β-MoGe2 (space group I4/mmm), -2.4% uniaxial strain along [100] by r2SCAN (remark: without LO-TO splitting) → maximum zone-center phonon frequency (no LO-TO splitting) 265 cm^-1
Sr2Zn (space group I4/mcm, no. 140) by PBEsol → formation energy -0.08 eV atom⁻¹
Mg2PN3 (space group Cmc2_1, no. 36), -1% biaxial strain in the (100) plane by PET-OMat-S (machine-learned potential) → energy relative to the unstrained structure 1.853 meV per atom, avg. in-plane stress (+ = tension) -2.585 GPa
Mg2Sc3AlO8 (space group R-3m, no. 166) by PBEsol → stiffness matrix element C33 286.6 GPa, stiffness matrix element C44 69.90 GPa, Poisson's ratio (Voigt–Reuss–Hill average) 0.287, polycrystalline longitudinal elastic wave velocity v_l 8.604 km s⁻¹, shear sound speed (polycrystalline) 4.699 km s⁻¹, θ_D from elastic constants 695.9 K
SrTl2P2 (space group P6_3/mmc, no. 194) by PBEsol → formation energy -0.37 eV atom⁻¹
CaAgCl3 (space group P-31m, no. 162) by r2SCAN → volume 26.5 A^3/atom
Mg4HgTe5 (space group R3m, no. 160) by PBEsol0+SOC → theoretical E_gap 1.86 eV
Y2InGe (space group Amm2, no. 38), on the lattice of La2InGe by r2SCAN → ρ(300 K) 63.9 uOhm cm
ZrSn3S5Se3 (space group R3m) by optB88-vdW (remark: doubtful: it includes the strain energy of another functional's geometry) → formation energy -0.69 eV atom⁻¹
AgHg2InSe3S (space group Cm, no. 8) by r2SCAN → mean S–neighbor distance (4 nearest neighbors) 2.642 Å, mean Se–neighbor distance (4 nearest neighbors) 2.634 Å
BeCuAgSiS4 (space group I-4, no. 82) by r2SCAN+D3(BJ) → mean high-frequency relative permittivity 6.277, orientationally averaged refractive index in the long-wavelength limit 2.506
HgPb3S2Se2 (space group Pmm2, no. 25) by PET-OMat-S (machine-learned potential) → volume 28.4 A^3/atom